Calculated properties

Calculations on the etch step *Al + *OH + HF(g) + NH3(g) → *Al-F + H2O(g) + NH3(g) (HF turning OH into H2O, with NH3 as the proton's relay) on amorphous Al2O3 with 7.2 OH per nm² (1.11 nm² cell) with ωB97M-V//r²SCAN+rVV10 (remark: not checked against measurements; one patch of a glass that a learned potential made; the surface is metastable, as it has a lower form) yield a combined adsorption energy of the two reactant molecules before reaction (negative = exothermic) of -1.52 eV, an energy of reaction between the separated reactants and the separated products of -0.62 eV, an energy of the adsorbed product state with respect to the separated reactants of -1.69 eV and an E_des,total (both gaseous products) of 1.07 eV. With r²SCAN+rVV10//rev-vdW-DF2, we obtain for RuH(PF2)2(PF3)2* → RuH(PF2)(PF3)2* + PF2* on Ru(0001) (remark: this method puts whole depositions too far uphill; a bond is so stretched that an adsorbate may be little more than its pieces) a reaction energy for separately adsorbed reactants and products of -0.06 eV. With r²SCAN + Boltzmann transport with a constant mean free path, we obtain for orthorhombic Pb5Ba3 (No. 63) (r2SCAN-relaxed structure, b < a < c) (remark: this method missed its lab check; the bands' parts of the mean Hall coefficient nearly cancel, so unequal scattering could change even its sign) a weak-field ordinary Hall coefficient at 295 K with the magnetic field along the a axis of 2.43 ×10⁻¹⁰ m³/C, an ordinary RH at 295 K (H ∥ b, low-field limit, negative if electron-like) of 7.51 ×10⁻¹⁰ m³/C, an ordinary Hall coefficient R0 in the low-field limit (T = 295 K, H ∥ c, negative for electrons) of -4.33 ×10⁻¹⁰ m³/C and an ordinary Hall effect (OHE) coefficient averaged over orientations at 295 K (weak field, negative for electrons) of 1.87 ×10⁻¹⁰ m³/C. With B2GP-PLYP-D3(BJ)//ωB97X-D3(BJ), we obtain for the CF3⁻ + CF3CFC(O)CF3 fragmentation channel in DEA to gaseous C5F10O (parent molecule: perfluoro(3-methyl-2-butanone)) (remark: not checked against measurements) a thermochemical threshold at 0 K of 1.67 eV. With DFT (r2SCAN), we obtain for a Ga atom (neighbours O at 1.82, 1.84, 1.85 and 1.99 Å; nearest metal Zn at 3.13 Å; 2.27 Å from the defect) at an O vacancy (charge +2; the missing O was bonded to 1 Ga and 2 Zn; nearest metals Zn at 2.2 Å, Ga at 2.3 Å, Zn at 2.5 Å, Zn at 3.1 Å and Ga at 3.7 Å) in amorphous InGaZnO4 of low density (5.53 g/cm³) (remark: such values missed their lab check; a learned potential made the glass) a C_Q (e²qQ/h) of ⁷¹Ga of 29.5 MHz and an EFG asymmetry parameter η of 0.49. Calculations on the cyclo[CCHCHCHCHCH](a) → cyclo[CCCHCHCHCH](a) + H(a) step on a Mo3Si(110) slab with Si termination with RPBE//rev-vdW-DF2 (remark: not checked against measurements) yield a reaction energy for separately adsorbed reactants and products of 0.28 eV. Calculations on an ordered monolayer of the phosphonic acid C2H7O3P (R-PO(OH)2 → RPO3H* + ½ H2, R = ethyl) on bare Cu(111) with BEEF-vdW on rev-vdW-DF2 geometries (remark: not checked against measurements; a small difference, which magnifies errors) yield a ΔE_rxn per additional molecule for a coverage change from 3.64 to 4.55 nm⁻² (exothermic if negative) of -1.3 eV and a ΔE_rxn per additional molecule for a coverage change from 4.55 to 5.21 nm⁻² (exothermic if negative) of 0.8 eV. With rev-vdW-DF2, we obtain for CH3NH adsorbed on Si/Ti-terminated Ti5Si3(0001) (remark: this method missed its lab check; the program warned about an electronic state) a formation energy referenced to gas-phase CH4, NH3 and H2 of -0.80 eV. Calculations on surface-bound TiI on (210)-oriented TiSi (silicon termination, axial lengths b < c < a) with rev-vdW-DF2 (remark: this method missed its lab check) yield a formation energy, ΔE_form, using solid Ti, HI gas and H2 gas as references of -1.48 eV. Calculations on the gas-phase dissociation ZrF2(NMe2)2 → ZrF2(NMe2) + NMe2 with PBE0-D3(BJ)//ωB97X-D3(BJ) (remark: not checked against measurements) yield a BDE at 0 K of 3.62 eV. Calculations on the decomposition of chemisorbed or physisorbed AlH2(CH2CHCH2) to surface-bound AlH(CH2CHCH2) and H on Al/Rh-terminated RhAl(110) with r²SCAN+rVV10//rev-vdW-DF2 (remark: this method puts whole depositions too far uphill) yield a reaction energy for separately adsorbed reactants and products of -0.13 eV. Calculations on gaseous CH2FCF3 (name: 1,1,1,2-tetrafluoroethane) with r²SCAN-D4//ωB97X-D3(BJ) (remark: this method's mean absolute error is over its lab check's limit) yield an ionisation energy (vertical) of 12.69 eV. With ωB97M-V/SMD//B3LYP-D4, we obtain for the cleavage of the Si–O bond by aqueous HF2⁻ in the Si(OSiH3)3-OH cluster model of SiO2 (associative pathway, 3 additional explicit waters, etchant concentration 1 mol/L) (remark: this method missed its lab check) a ΔE‡_elec(gas) contribution to ΔG‡ (25 °C) of -105.4 kJ/mol, a continuum solvation contribution to ΔG‡ at 25 °C of 76.4 kJ/mol, a zero-point correction to the Gibbs free energy barrier at 25 °C of 12.7 kJ/mol, a thermal enthalpy contribution to the Gibbs free energy of activation at 25 °C of -4.4 kJ/mol and an entropic contribution (−TΔS‡) to the Gibbs free energy of activation at 25 °C of 67.3 kJ/mol. With harmonic transition-state theory on RPBE//rev-vdW-DF2, we obtain for the reaction Rh(MeCp)(chd)* → Rh(cyclo[C(CH2)CHCHCHCH])(chd)* + H* on Rh(211) (chd: 1,3-cyclohexadiene) a log10 kf(200 °C) in s⁻¹ of 7.7, a log10 kf(300 °C) in s⁻¹ of 8.6, a log10 kf(400 °C) in s⁻¹ of 9.2 and a log10 γ at 300 °C, γ = reaction probability per gas-surface collision of -9.3. With r²SCAN (VASP), we obtain for Pb on Ge's site at the coherent twin boundary on (111) in Ge (Fd-3m) (charge 0) a Bader charge of Pb at the site nearest the fault plane of 0.1 e, a distance from Pb on the site closest to the fault plane to its nearest Ge neighbor of 2.643 Å, a Pb off-site displacement (site nearest the fault plane) of 0.01 Å, a lead Bader net charge away from the fault (bulk-like site) of 0.1 e, a smallest lead–germanium separation well away from the fault of 2.640 Å and a Pb off-site displacement (far from the fault plane) of 0.00 Å. With HSE06-D3(BJ)//r²SCAN+rVV10, we obtain for the etch step (*O)3SiCl + HCl(g) → (*O)2SiCl2 + *OH (HCl breaking the Si-O back bond) on (101) surface of α-cristobalite SiO2 with a single-silanol density of 4.9 nm⁻² (simulation cell of 1.63 nm²) (remark: r2SCAN+rVV10 missed its lab check on barriers) an E_act (adsorbed reactants → TS) of 1.72 eV, an E(TS) − E(separated reactants) of 1.36 eV and a reverse barrier of 0.47 eV. Calculations on vapor-phase W(PH3) splitting into one tungsten atom and PH3 with CCSD(T)//ωB97X-D3(BJ) (remark: not checked against measurements; includes a large, rough spin-orbit shift; a ground state's spin is unsure; the neutral has a lower form) yield a BDE at 0 K of 0.87 eV. With RPBE + harmonic transition-state theory on rescaled r²SCAN geometries and vibrations, we obtain for interstitial hydrogen (H(i)) diffusion in cubic Ir (iridium) (No. 225) (excl. tunneling effects) (remark: the same calculation in r2SCAN missed its lab check on activation energies) a base-10 logarithm of the diffusivity D (m²/s) at 100 °C of -12.6, a base-10 logarithm of the diffusivity D (m²/s) at 400 °C of -10.0, a base-10 logarithm of the diffusivity D (m²/s) at 800 °C of -8.8, an activation energy for diffusion from the Arrhenius slope at 400 °C of 0.42 eV and a log₁₀ of the diffusivity prefactor in m²/s at 400 °C of -6.8. Calculations on the gas-phase reaction Ta(CH2SiMe3)Cl4 → TaCl4 + CH2SiMe3 with a collision-limit estimate on PBE0-D3(BJ) (remark: not checked against measurements) yield a log10 k∞ (s⁻¹), upper bound, 200 °C of -6.0, a log10 k∞ (s⁻¹), upper bound, 300 °C of -1.3 and a log10 k∞ (s⁻¹), upper bound, 400 °C of 2.0. With ωB97M-V//ωB97X-D3(BJ), we obtain for the gas-phase dissociative ionization e⁻ + Ti(NMe2)2(OH)2 → Ti(NMe2)2(OH) + OH⁺ + 2 e⁻ (remark: not checked against measurements) a thermochemical threshold at 0 K of 17.65 eV. With ωB97M(2)//PBE0-D3(BJ), we obtain for the gas-phase reaction MnBr(CO)5 → Mn(CO)5 + Br a BDE_298 of 266.0 kJ/mol. Calculations on a rhodium-on-hafnium substitution in monoclinic hafnium oxide (No. 14) (total spin moment of 1 μB in the 0 charge state and 0 μB in the -1 charge state) with DFT (r2SCAN) (remark: the host also self-traps holes; such energies were too low in their lab check) yield a photon energy of vertical emission on hole capture at charge -1, if radiative of 0.60 eV and a vertical excitation energy from the VBM to the defect level, initial charge state 0 of 2.13 eV. Calculations on N at a subsurface interstitial site of Ta(110) (1.6 nitrogen atoms per nm², in the most stable of the sites lying 2.15 to 4.3 Å under the surface) with rev-vdW-DF2 yield a smallest of the three nitrogen vibration frequencies in the rigid-lattice approximation of 476 cm^-1, a middle of the three vibrational frequencies of N (host atoms fixed) of 490 cm^-1 and a N vibrational frequency (highest of three modes, frozen lattice) of 758 cm^-1. With hybrid DFT (HSE06), we obtain for an ordinary Si–Si bond with additional F in the vicinity of the interface of SiO2 with (001) silicon (model 3) (z = 1.6 Å into Si, with z = 0 at interface 1) (remark: one site in one model; shallow levels aren't counted; the passivant doesn't stay bonded at the defect; the defect moves or rebonds away from this site) an equilibrium charge state at EF = E_VBM of Si of 1 e and a q at EF = E_CBM of Si of -1 e.